Calculated properties

| crystal | system | functional | remark | length of the newly formed N–H bond in the product [angstrom] |
|---|---|---|---|---|
| NH₂/NH-terminated β-Si₃N₄(101̄0) (4.5 NH₂/nm², 4.5 NH/nm²) | etch step (*N)SiF3 + HF(g) → *NH + SiF4(g) (HF breaking the last Si-N back bond; once the site has reacted with 2 HF; the site also has a dative bond to *NH2), 1.32 nm² cell | r2SCAN+rVV10 | - | 1.02 |
| AlN(101̄0) surface passivated with one fluorine atom on every top-layer aluminum and one hydrogen atom on every top-layer nitrogen | etch step *NH + HCl(g) → Cl (on 1 Al) + *NH-H (HCl splitting its H-Cl bond), 0.93 nm² cell | r2SCAN+rVV10 | the product has a lower form | 1.03 |